Calculated properties

When Bi2O3 (Pccn) is calculated with a calculation of effective masses (r2SCAN on HSE06's structure, without spin-orbit coupling), the splitting between the spin-up and spin-down conduction band minima is 0.00 eV, the vertical energy gap from the conduction band edge to the next band up is 0.57 eV, the smallest separation ΔE_min to the next band for near-edge hole states is 0.12 eV, the effective hole mass mh* along the direction of smallest mass is 0.68 m_0, the maximum eigenvalue of the hole effective-mass tensor is 3.58 m_0 and the abs(Ev↑ − Ev↓) is 0.00 eV. We ran a calculation of effective masses (r2SCAN on HSE06's structure, without spin-orbit coupling) on lutetium stannate (Imma, orthorhombic) and found that its splitting between the spin-up and spin-down conduction band minima is 0.00 eV, its vertical energy gap from the conduction band edge to the next band up is 2.35 eV, its smallest separation ΔE_min to the next band for near-edge hole states is 0.00 eV, its effective hole mass mh* along the direction of smallest mass is 0.66 m_0, its maximum eigenvalue of the hole effective-mass tensor is 4.07 m_0 and its abs(Ev↑ − Ev↓) is 0.00 eV. When Zn2GaPN4 (Pmn2_1, orthorhombic) is calculated with a calculation of effective masses (r2SCAN on HSE06's structure, without spin-orbit coupling), the splitting between the spin-up and spin-down conduction band minima is 0.00 eV, the vertical energy gap from the conduction band edge to the next band up is 1.88 eV, the smallest separation ΔE_min to the next band for near-edge hole states is 0.27 eV, the effective hole mass mh* along the direction of smallest mass is 0.53 m_0, the maximum eigenvalue of the hole effective-mass tensor is 3.70 m_0 and the abs(Ev↑ − Ev↓) is 0.00 eV. We ran a calculation of effective masses (r2SCAN on HSE06's structure, without spin-orbit coupling) on Li2ZnGa2O5 (Cm, monoclinic) and found that its splitting between the spin-up and spin-down conduction band minima is 0.00 eV, its vertical energy gap from the conduction band edge to the next band up is 1.54 eV, its smallest separation ΔE_min to the next band for near-edge hole states is 0.01 eV, its effective hole mass mh* along the direction of smallest mass is 1.23 m_0, its abs(Ev↑ − Ev↓) is 0.00 eV and its VB1–VB2 splitting at the VBM is 0.08 eV. When rutile hafnium oxide is calculated with a calculation of effective masses (r2SCAN on HSE06's structure, without spin-orbit coupling), the splitting between the spin-up and spin-down conduction band minima is 0.00 eV, the vertical energy gap from the conduction band edge to the next band up is 0.13 eV, the smallest separation ΔE_min to the next band for near-edge hole states is 0.40 eV, the effective hole mass mh* along the direction of smallest mass is 1.98 m_0, the maximum eigenvalue of the hole effective-mass tensor is 2.24 m_0 and the abs(Ev↑ − Ev↓) is 0.00 eV. When Ga2Ge2O7 (C2/m, monoclinic) is calculated with a calculation of effective masses (r2SCAN on HSE06's structure, without spin-orbit coupling), the splitting between the spin-up and spin-down conduction band minima is 0.00 eV, the vertical energy gap from the conduction band edge to the next band up is 3.98 eV, the smallest separation ΔE_min to the next band for near-edge hole states is 0.01 eV, the effective hole mass mh* along the direction of smallest mass is 1.64 m_0, the maximum eigenvalue of the hole effective-mass tensor is 4.14 m_0 and the abs(Ev↑ − Ev↓) is 0.00 eV. When LiAg2PO4 (Pmn2_1, orthorhombic) is calculated with a calculation of effective masses (r2SCAN on HSE06's structure, without spin-orbit coupling), the splitting between the spin-up and spin-down conduction band minima is 0.00 eV, the vertical energy gap from the conduction band edge to the next band up is 3.36 eV, the smallest separation ΔE_min to the next band for near-edge hole states is 0.00 eV, the effective hole mass mh* along the direction of smallest mass is 1.88 m_0, the maximum eigenvalue of the hole effective-mass tensor is 9.79 m_0 and the abs(Ev↑ − Ev↓) is 0.00 eV. When tellurium dioxide (Pbca, orthorhombic) is calculated with a calculation of effective masses (r2SCAN on HSE06+D3's structure, without spin-orbit coupling), the splitting between the spin-up and spin-down conduction band minima is 0.00 eV, the vertical energy gap from the conduction band edge to the next band up is 0.60 eV, the smallest separation ΔE_min to the next band for near-edge hole states is 0.00 eV, the effective hole mass mh* along the direction of smallest mass is 1.06 m_0, the maximum eigenvalue of the hole effective-mass tensor is 3.88 m_0 and the abs(Ev↑ − Ev↓) is 0.00 eV. We ran a calculation of effective masses (r2SCAN on HSE06's structure, without spin-orbit coupling) on LiZn2GeO3N (Pmn21) and found that its splitting between the spin-up and spin-down conduction band minima is 0.00 eV, its vertical energy gap from the conduction band edge to the next band up is 3.67 eV, its smallest separation ΔE_min to the next band for near-edge hole states is 0.00 eV, its effective hole mass mh* along the direction of smallest mass is 1.14 m_0, its maximum eigenvalue of the hole effective-mass tensor is 5.43 m_0 and its abs(Ev↑ − Ev↓) is 0.00 eV. When Na2CdGeO4 (Pmn21) is calculated with a calculation of effective masses (r2SCAN on HSE06's structure, without spin-orbit coupling), the splitting between the spin-up and spin-down conduction band minima is 0.00 eV, the vertical energy gap from the conduction band edge to the next band up is 2.83 eV, the smallest separation ΔE_min to the next band for near-edge hole states is 0.01 eV, the effective hole mass mh* along the direction of smallest mass is 2.19 m_0, the maximum eigenvalue of the hole effective-mass tensor is 41.89 m_0 and the abs(Ev↑ − Ev↓) is 0.00 eV. We ran a calculation of effective masses (r2SCAN on HSE06's structure, without spin-orbit coupling) on Li2InPO2N2 (Pmn2_1, orthorhombic) and found that its splitting between the spin-up and spin-down conduction band minima is 0.00 eV, its vertical energy gap from the conduction band edge to the next band up is 1.62 eV, its smallest separation ΔE_min to the next band for near-edge hole states is 0.00 eV, its effective hole mass mh* along the direction of smallest mass is 0.92 m_0, its maximum eigenvalue of the hole effective-mass tensor is 3.36 m_0 and its abs(Ev↑ − Ev↓) is 0.00 eV. When TlTaO3F2 (Cc) is calculated with a calculation of effective masses (r2SCAN on HSE06's structure, without spin-orbit coupling), the splitting between the spin-up and spin-down conduction band minima is 0.00 eV, the vertical energy gap from the conduction band edge to the next band up is 2.31 eV, the smallest separation ΔE_min to the next band for near-edge hole states is 0.52 eV, the effective hole mass mh* along the direction of smallest mass is 1.96 m_0, the abs(Ev↑ − Ev↓) is 0.00 eV and the VB1–VB2 splitting at the VBM is 0.60 eV. When BiAsO3 (P2_1/m, monoclinic) is calculated with a calculation of effective masses (r2SCAN on HSE06's structure, without spin-orbit coupling), the splitting between the spin-up and spin-down conduction band minima is 0.00 eV, the vertical energy gap from the conduction band edge to the next band up is 1.07 eV, the smallest separation ΔE_min to the next band for near-edge hole states is 0.00 eV, the effective hole mass mh* along the direction of smallest mass is 0.68 m_0, the maximum eigenvalue of the hole effective-mass tensor is 9.19 m_0 and the abs(Ev↑ − Ev↓) is 0.00 eV. We ran a calculation of effective masses (r2SCAN on HSE06's structure, without spin-orbit coupling) on LiMg2GeO3N (Pmn2_1, orthorhombic) and found that its splitting between the spin-up and spin-down conduction band minima is 0.00 eV, its vertical energy gap from the conduction band edge to the next band up is 3.12 eV, its smallest separation ΔE_min to the next band for near-edge hole states is 0.00 eV, its effective hole mass mh* along the direction of smallest mass is 4.38 m_0, its maximum eigenvalue of the hole effective-mass tensor is 16.34 m_0 and its abs(Ev↑ − Ev↓) is 0.00 eV. When Cs2Zn3Se4 (Ibam, orthorhombic) is calculated with a calculation of effective masses (r2SCAN on HSE06's structure, without spin-orbit coupling), the splitting between the spin-up and spin-down conduction band minima is 0.00 eV, the vertical energy gap from the conduction band edge to the next band up is 0.73 eV, the smallest separation ΔE_min to the next band for near-edge hole states is 0.00 eV, the effective hole mass mh* along the direction of smallest mass is 1.86 m_0, the maximum eigenvalue of the hole effective-mass tensor is 2.90 m_0 and the abs(Ev↑ − Ev↓) is 0.00 eV.